[DFT-LDA] Chevrel-phase YMo6S8 (space group R-3), neutral S vacancy (next to 3 Mo and 1 Y), 30-atom cell, from the pure elements (remark: doubtful: it includes the strain energy of another functional's geometry): formation energy = 4.19 eV
[HSE06 hybrid DFT] ordered Cd0.5Zn0.5S0.5Se0.5 (space group Pmm2), neutral missing S atom (V_S) (site 1 of 3), 24-atom supercell, elemental reference states (remark: doubtful: it includes the strain energy of another functional's geometry): formation energy = 3.08 eV
[r2SCAN-L] Hf3Ru2Ir (space group P4/mmm), neutral Ru-on-Ir antisite, 24-atom cell, from the pure elements (remark: doubtful: it includes the strain energy of another functional's geometry): formation energy = 0.20 eV
[r2SCAN meta-GGA] GdZnAsO (space group P4/nmm), neutral Zn-on-As antisite, 32-atom cell, from the pure elements (remark: doubtful): formation energy = 2.62 eV
[r2SCAN meta-GGA] LaRuIn (space group P31m), neutral In antisite on the Ru site (In_Ru) (next to 6 In and 3 La), 27-atom supercell, elemental reference states: formation energy = -0.38 eV
[DFT (PBEsol)] FeCo3Si4 (space group R3), neutral missing Fe atom (V_Fe), 32-atom supercell, elemental reference states: formation energy = 1.31 eV
[PET-OMat-S (machine-learned potential)] Mg3ZrAu2 (space group Pmc21), neutral Zr antisite on the Mg site (Zr_Mg) (next to 5 Au, 4 Mg and 4 Zr), 24-atom supercell, elemental reference states: formation energy = 0.43 eV
[DFT (PBEsol)] Ag3In4Sn (space group P3m1), neutral N in an interstitial position (N_i), 32-atom supercell, elemental reference states: formation energy = 1.51 eV
[PET-OMAD-S (machine-learned potential)] Ca2Rh3Zn (space group R-3m), neutral Zn vacancy, 24-atom cell, from the pure elements: formation energy = 2.36 eV
[DFT (PBEsol)] Sr2MgAu4Si3 (space group P-4m2), neutral Au self-interstitial (Au_i), 40-atom supercell, elemental reference states: formation energy = 1.37 eV
[DFT (PBEsol)] Pb6SSeTe4 (space group P1), neutral missing Te atom (V_Te) (site 3 of 4), 36-atom supercell, elemental reference states: formation energy = 1.96 eV
[HSE06 hybrid DFT] CaPt4Ge2 (space group P42/mnm), neutral Pt antisite on the Ge site (Pt_Ge), 28-atom supercell, elemental reference states (remark: doubtful: it includes the strain energy of another functional's geometry): formation energy = 1.47 eV